compound; symmetry; case; functional; remark; result
yttrium aluminum nitride (YAl₃N₄); Cm, No. 8; erbium dopant on an yttrium site, alloy with ordered site occupancies; DD-RSH-CAM; -; "highest stable defect charge state 1 e; lower end of the stable charge-state range 0.00 e"
zinc-blende ZnS; -; molybdenum dopant on a zinc site; r²SCAN with HSE06 band edges; a further charge may be stable; highest stable defect charge state 2 e
YAG (Y3Al5O12); Ia-3d; Fe on Al's site, on the 24d site with 4 O neighbours at a mean 1.77 Å; HSE06; this method missed its lab check; "highest stable defect charge state 2 e; lower end of the stable charge-state range -1 e"
MgAl2O4 spinel; Fd-3m; K on Al's site; DD-RSH-CAM; -; "highest stable defect charge state 2 e; lower end of the stable charge-state range -2 e"
InAl3As4; P-43m; Ge on As's site, an ordered alloy; r²SCAN with HSE06 band edges; this method missed its lab check; "highest stable defect charge state 0.00 e; lower end of the stable charge-state range -1 e"
zircon (ZrSiO₄); -; lithium dopant on a zirconium site; DD-RSH-CAM; a further charge may be stable; "highest stable defect charge state 3 e; lower end of the stable charge-state range -3 e"
bixbyite scandium oxide; -; tantalum dopant on a scandium site, 24d site, 6-fold O coordination, mean distance 2.12 Å; r²SCAN with HSE06 band edges; -; highest stable defect charge state 2 e
c-boron nitride; -; silver interstitial; DD-RSH-CAM; "a lower state may be missing; this method missed its lab check"; highest stable defect charge state 3 e
diamond-cubic Ge; Fd-3m; Ta on Ge's site; HSE06; "a further charge may be stable; this method missed its lab check"; "highest stable defect charge state 0.00 e; lower end of the stable charge-state range -1 e"
A-type lanthanum oxide; -; potassium dopant on a lanthanum site; r²SCAN with HSE06 band edges; a further charge may be stable; "highest stable defect charge state 0.00 e; lower end of the stable charge-state range -2 e"
ordered AlSb₀.₇₅As₀.₂₅; P4̄3m, No. 215; rhenium dopant on an aluminum site, alloy with ordered site occupancies; r²SCAN+rVV10 with HSE06 band edges; a charge may not be stable; "highest stable defect charge state 2 e; lower end of the stable charge-state range -1 e"
rhombohedral barium titanate; -; yttrium dopant on a barium site; HSE06; "a further charge may be stable; this method missed its lab check"; "highest stable defect charge state 1 e; lower end of the stable charge-state range 0.00 e"
MgZnSe2; P-4m2; Bi on Zn's site, an ordered alloy; HSE06; "a charge may not be stable; a further charge may be stable"; highest stable defect charge state 1 e
Al8SbAs7; F-43m; interstitial Ti, an ordered alloy; HSE06; "a lower state may be missing; a further charge may be stable; this method missed its lab check"; "highest stable defect charge state 2 e; lower end of the stable charge-state range 0.00 e"
Si2CN4; Aea2; Er on Si's site; DD-RSH-CAM; this method missed its lab check; "highest stable defect charge state 3 e; lower end of the stable charge-state range -1 e"
tetragonal lead titanate; -; potassium interstitial; r²SCAN with HSE06 band edges; a lower state may be missing; "highest stable defect charge state 1 e; lower end of the stable charge-state range 0.00 e"
alpha-NbO2; I41/a; F on O's site, on the 16f site with 3 Nb neighbours at a mean 2.08 Å; DD-RSH-CAM; "a lower state may be missing; a further charge may be stable; this method missed its lab check"; "highest stable defect charge state 1 e; lower end of the stable charge-state range 0.00 e"
hafnon (hafnium silicate); -; platinum interstitial; r²SCAN with HSE06 band edges; "a further charge may be stable; a lower state may be missing"; "highest stable defect charge state 4 e; lower end of the stable charge-state range -4 e"
zinc-blende CdTe; F-43m; interstitial Pd; HSE06; "a lower state may be missing; a further charge may be stable; this method missed its lab check"; "highest stable defect charge state 1 e; lower end of the stable charge-state range 0.00 e"
Ga3AlP4; P-43m; Pd on Ga's site, an ordered alloy; r²SCAN with HSE06 band edges; -; highest stable defect charge state 1 e
WO3; P21/c; Rh on W's site; DD-RSH-CAM; a further charge may be stable; "highest stable defect charge state 2 e; lower end of the stable charge-state range -3 e"
diamond (carbon); -; zinc interstitial; r²SCAN with HSE06 band edges; a lower state may be missing; highest stable defect charge state 2 e
galena (lead sulfide); -; lithium interstitial; r²SCAN+rVV10 with HSE06 band edges; "a lower state may be missing; this method missed its lab check"; "highest stable defect charge state 1 e; lower end of the stable charge-state range 0.00 e"
rutile germanium dioxide; P4₂/mnm, No. 136; silver interstitial; HSE06; "a further charge may be stable; a lower state may be missing; this method missed its lab check"; "highest stable defect charge state 3 e; lower end of the stable charge-state range 0.00 e"
As2Se3; C2/m; Bi on Se's site, on the 4i site with 3 As neighbours at a mean 2.58 Å; r²SCAN+rVV10 with HSE06 band edges; "a charge may not be stable; this method missed its lab check"; highest stable defect charge state 3 e
Pb2ZrTiO6; R3m; Ru on Zr's site; r²SCAN with HSE06 band edges; -; highest stable defect charge state 4 e
alpha-germanium selenide; -; erbium dopant on a germanium site; HSE06; "a further charge may be stable; this method missed its lab check"; "highest stable defect charge state 1 e; lower end of the stable charge-state range 0.00 e"
ordered Sc₀.₁₂₅Al₀.₈₇₅N; Cm, No. 8; manganese dopant on an aluminum site, ordered compound, not a random alloy, Wyckoff site 2a, 4 × N at d_avg = 1.91 Å; DD-RSH-CAM; "a charge may not be stable; the carriers may be the host's own; this method missed its lab check"; highest stable defect charge state 4 e
rhombohedral bismuth selenide; -; bromine dopant on a selenium site, at the 6c position, 3 × Bi at ⟨d⟩ = 2.85 Å; DD-RSH-CAM; "a further charge may be stable; this method missed its lab check"; "highest stable defect charge state 1 e; lower end of the stable charge-state range 0.00 e"
rhombohedral lanthanum aluminate; -; gold dopant on a lanthanum site; HSE06; a lower state may be missing; highest stable defect charge state 1 e
HfZrO4; P21; interstitial Pt, an ordered alloy; DD-RSH-CAM; "a further charge may be stable; a lower state may be missing; this method missed its lab check"; highest stable defect charge state 4 e
alpha-Ga2O3; R-3c; S on O's site; DD-RSH-CAM; a further charge may be stable; "highest stable defect charge state 6 e; lower end of the stable charge-state range 0.00 e"